First-principles data

A neutral zirconium monovacancy in CuMoZr2 [Fm-3m] (simulation box of 32 atoms) was studied in r²SCAN, where its average outward displacement of the defect's nearest neighbors equals -0.019 angstrom and its maximum atomic displacement in the host lattice equals 0.057 angstrom. Rh25Zr2 [R-3m] (well-separated dopants) was studied in r²SCAN, where its density of states within about 0.4 eV of the Fermi energy equals 1.237 states/eV per atom and its defect–defect interaction energy (negative if attractive) equals 0.162 eV. Zn2MgSe2Te [Cm] was studied in HSE06, where its shortest interatomic distance equals 2.474 angstrom. Within HSE06, the (100) SnAg5 surface [C2/m] (t_film = 9.5 Å) (remark: doubtful) is found to have a density of states within about 0.2 eV of the Fermi energy of 0.304 states/eV per atom. Within r²SCAN, a neutral niobium monovacancy in AuNb3 [Pm-3n] (simulation box of 32 atoms) is found to have an average outward displacement of the defect's nearest neighbors of -0.023 angstrom and a maximum atomic displacement in the host lattice of 0.080 angstrom. A (100) film of TaCoNi2 (about 7 Å thick, with Mn for the outermost Co) was studied in r²SCAN, where its density of states within about 0.2 eV of the Fermi energy equals 0.672 states/eV per atom, its spin polarisation in the vicinity of the Fermi level equals 2.48 % and its largest on-site spin moment equals 4.105 μ_B. Within AM05, MnAgCuAl [F-43m] is found to have a largest on-site spin moment of 3.653 μ_B. Within AM05, ruthenium substituting for iron in iron trigallide [P42/mnm] (sublattice concentration 1/8) (remark: doubtful: it includes the strain energy of another functional's geometry) is found to have a substitutional energy of -0.2 eV. the (110) Zn4RhZr5 surface [P4/mmm] (t_film = 7.0 Å) was studied in r²SCAN, where its average nearest-neighbor distance ⟨dNN⟩ equals 2.806 angstrom, its film thickness measured between the outermost atomic centers equals 4.879 angstrom and its shortest interatomic distance equals 2.656 angstrom. Within r²SCAN, the (100) Y4N3 surface [I4/mmm] (t_film = 12.2 Å) is found to have an E_vac − EF of 2.1 eV. Within r²SCAN, AlZn5Y6 [Cmmm] is found to have a lattice parameter a of 5.045 angstrom, a cell parameter along the b axis of 15.16 angstrom and a unit cell dimension c of 7.163 angstrom. Re substituting for Ta in Ba4Ta2O9 [P63/m] (1 in 4) was studied in r²SCAN, where its lattice parameter a equals 6.073 angstrom, its unit cell dimension c equals 16.50 angstrom, its average bond length at the dopant site (3 nearest neighbors) equals 1.886 angstrom and its relative change in mean atomic volume equals -0.863 %.